Calculated properties

crystal & case & theory & remark & result \\
\hline
amorphous SiO2 with 4.1 OH per nm² & C atom (in a molecule with no bond to the surface; bonded to 2 H, O and C) of intact adsorbed SiMe3(OEt), coverage 0.69 per nm² & r²SCAN ΔSCF on r²SCAN+rVV10 geometries & its lab check passed, but had no case like this; one small patch, and a learned potential made the glass; the surface is metastable, as it has a lower form & E$_B$(C 1s) (adsorbate-free surface E$_{vac}$ = 0, calibrated to one experimental line) 291.99 eV \\
clean TiN(100) slab & C atom (in C3H9Si; bonded to 3 H and Si; one of 3 alike) of the adsorbed product of the step SiMe3Cl → SiMe3* + Cl*, coverage = 0.86/nm2 & r²SCAN ΔSCF on r²SCAN+rVV10 geometries & its lab check passed, but had no case like this; the product may have lower forms & binding energy E$_b$ of the carbon 1s level with respect to the Fermi energy after calibration to one experimental line 285.22 eV \\
O(2×2)/Ru(0001) surface with hcp-site O at 1/4 ML coverage & C atom (bonded to O and W; one of 3 alike) of intact adsorbed W(CO)6, coverage = 0.99/nm2 & r²SCAN ΔSCF on r²SCAN+rVV10 geometries & its lab check passed, but had no case like this; at best metastable, as a reacted form is lower & binding energy E$_b$ of the carbon 1s level with respect to the Fermi energy after calibration to one experimental line 286.14 eV \\
p(2×1)-O/Mo(110) (0.5 ML, threefold hollow) & C atom (in C5H7O2; bonded to O and 2 C; one of 2 alike) of reacted acetylacetone (enol) (split into C5H7O2 (on Mo) and H (on Mo)), coverage = 0.89/nm2 & r²SCAN ΔSCF on r²SCAN+rVV10 geometries & its lab check passed, but had no case like this; other products may be lower & binding energy E$_b$ of the carbon 1s level with respect to the Fermi energy after calibration to one experimental line 285.41 eV \\
(2×1)-reconstructed Si(100) surface with each dimer atom capped by one H & C atom (in C5H13AlO; bonded to 3 H and C; one of 2 alike) of reacted AlMe2(OiPr) (inserted into a surface Si-Si bond), coverage = 0.85/nm2 & PBEsol ΔSCF on r²SCAN+rVV10 geometries & its lab check passed, but had no case like this; other products may be lower & E$_B$(C 1s) (adsorbate-free surface E$_{vac}$ = 0, calibrated to one experimental line) 289.85 eV \\
adsorbate-free Ir(111) & C atom (bonded to 3 H and S) of intact adsorbed MeSH, coverage = 0.98/nm2 & PBEsol ΔSCF on r²SCAN+rVV10 geometries & its lab check passed, but had no case like this & binding energy E$_b$ of the carbon 1s level with respect to the Fermi energy after calibration to one experimental line 284.74 eV \\
uncovered (111) face of CoSi$_2$ with a terminal silicon–cobalt–silicon trilayer & C atom (bonded to 2 H, N and C; one of 2 alike) of intact adsorbed HNEt2, coverage = 0.91/nm2 & RPBE ΔSCF on r²SCAN+rVV10 geometries & its lab check passed, but had no case like this & binding energy E$_b$ of the carbon 1s level with respect to the Fermi energy after calibration to one experimental line 285.96 eV \\
surface-hydroxylated m-ZrO$_2$($\bar{1}$11) (4.5 OH_br/nm²) & C atom (in C4H9S; bonded to 2 H, C and S) of reacted BuSH (split into C4H9S (on Zr) and H (on O)), coverage = 0.75/nm2 & HSE06 ΔSCF on r²SCAN+rVV10 geometries & its lab check passed, but had no case like this; other products may be lower & E$_B$(C 1s) (adsorbate-free surface E$_{vac}$ = 0, calibrated to one experimental line) 289.37 eV \\